DFT results

Q: What does DFT-r2SCAN give for BaK₂Po₂ (P3̄m1)?
A: The ρ is 4.50 g cm⁻³, the energy relative to the most stable decomposition products is 45 meV atom⁻¹ and the cohesive energy is 2.98 eV atom⁻¹.